Simulation summary

- ScTeCl, sheet, +3.6% uniaxial strain in its plane, at right angles to a shortest lattice vector: DFT-LDA strain energy per atom 0.851 meV atom⁻¹, in-plane uniaxial stress (+ tensile, − compressive) 0.197 N/m
- Ga2AlP2Sb [Imm2], -1.5% biaxial strain in the (001) plane: CHGNet 0.3.0 (machine-learned potential) strain energy per atom 1.717 meV atom⁻¹, mean in-plane normal stress in the tension-positive convention -0.753 GPa
- V2InC [P63/mmc, #194], +3% [1-100] uniaxial strain: MACE-MPA-0 (machine-learned potential) strain energy per atom 7.941 meV atom⁻¹, uniaxial tensile stress (negative in compression) 6.225 GPa
- B2 AuZn, +1.5% shear deformation between [001] and [110]: MACE-MPA-0 (machine-learned potential) strain energy per atom 0.467 meV atom⁻¹, shearing stress 0.618 GPa
- SnPb2S3 [I4/mmm, #139], +0.75% [001] uniaxial strain: GGA-PBE strain energy per atom 0.542 meV atom⁻¹, uniaxial tensile stress (negative in compression) 0.866 GPa
- VMo3C2 [Pc, #7], ε_biax = +2% in the (001) plane: PET-OMAD-S (machine-learned potential) strain energy per atom 13.54 meV atom⁻¹, mean in-plane normal stress in the tension-positive convention 8.826 GPa
- InGaAsP [Cm, #8], ε_biax = -3% in the (010) plane: PET-OMat-S (machine-learned potential) strain energy per atom 17.60 meV atom⁻¹, mean in-plane normal stress in the tension-positive convention -3.835 GPa
- Sn3S5Se [P3m1], -0.75% biaxial strain in the (0001) plane: PET-MAD-S 1.6+D3(BJ) (machine-learned potential) strain energy per atom 1.334 meV atom⁻¹, mean in-plane normal stress in the tension-positive convention -1.230 GPa
- NbW2Mo3 [Cmm2], -3% biaxial strain in the (010) plane: PET-MAD-S 1.6 (machine-learned potential) strain energy per atom 32.02 meV atom⁻¹, mean in-plane normal stress in the tension-positive convention -10.89 GPa
- Ga3V3N8 [P-6, #174], -1.6% [11-20] uniaxial strain: r²SCAN strain energy per atom 1.247 meV atom⁻¹, uniaxial tensile stress (negative in compression) -1.893 GPa
- KSrZrNbO6 [P4/nmm, #129], (001) in-plane biaxial strain of +2.25%, no out-of-plane cell relaxation: r²SCAN strain energy per atom 17.42 meV atom⁻¹, mean in-plane normal stress in the tension-positive convention 8.874 GPa
- GaAlP2 [P-4m2], +2% biaxial strain in the (001) plane, other dimensions held: GGA-PBE strain energy per atom 8.881 meV atom⁻¹, mean in-plane normal stress in the tension-positive convention 3.353 GPa
- TaP [I41md, #109], -1.5% [100] uniaxial strain: GGA-PBEsol strain energy per atom 2.934 meV atom⁻¹, uniaxial tensile stress (negative in compression) -4.072 GPa
- HfTi2Nb2N5 [R3m], -1% uniaxial strain along [0001]: MACE-MPA-0 (machine-learned potential) strain energy per atom 0.732 meV atom⁻¹, uniaxial tensile stress (negative in compression) -2.209 GPa
- Co5Cu3 [P-6m2], -1.2% biaxial strain in the (0001) plane: SevenNet-l3i5 (machine-learned potential) strain energy per atom 3.396 meV atom⁻¹, mean in-plane normal stress in the tension-positive convention -4.107 GPa
- MgZn3O4 [Pmm2], +1.5% biaxial strain in the (001) plane: GGA-PBE strain energy per atom 1.707 meV atom⁻¹, mean in-plane normal stress in the tension-positive convention 1.423 GPa
- Na9Ga4 [Cmcm, #63], ε_biax = -4.5% in the (001) plane: PET-OMat-S (machine-learned potential) strain energy per atom 14.62 meV atom⁻¹, mean in-plane normal stress in the tension-positive convention -2.032 GPa
- orthorhombic Ba2SiO4, ε_biax = -0.75% in the (010) plane: GGA-PBEsol strain energy per atom 1.003 meV atom⁻¹, mean in-plane normal stress in the tension-positive convention -1.198 GPa
- Pt2ZnAg [P4/mmm, #123], ε_biax = -2% in the (001) plane: MACE-MPA-0 (machine-learned potential) strain energy per atom 6.873 meV atom⁻¹, mean in-plane normal stress in the tension-positive convention -3.675 GPa
- GeSiO4 [Cmmm], -1.5% biaxial strain in the (001) plane: GGA-PBE strain energy per atom 5.612 meV atom⁻¹, mean in-plane normal stress in the tension-positive convention -6.644 GPa
- WMoO6 [Imma, #74], +2.4% [001] uniaxial strain: PET-OMAD-S (machine-learned potential) strain energy per atom 2.341 meV atom⁻¹, uniaxial tensile stress (negative in compression) 1.993 GPa
- Ti2W3 [Fmmm, #69], (010) in-plane biaxial strain of -2.25%, no out-of-plane cell relaxation: PET-MAD-S 1.6 (machine-learned potential) strain energy per atom 21.18 meV atom⁻¹, mean in-plane normal stress in the tension-positive convention -9.925 GPa
- CoCu [P-6m2], -2.4% biaxial strain in the (11-20) plane, other dimensions held: MEAM (force field) strain energy per atom 19.79 meV atom⁻¹, mean in-plane normal stress in the tension-positive convention -12.09 GPa
- Sn2S3Se [P3m1], +2% biaxial strain in the (0001) plane: SevenNet-0+D3(BJ) (machine-learned potential) strain energy per atom 6.382 meV atom⁻¹, mean in-plane normal stress in the tension-positive convention 2.199 GPa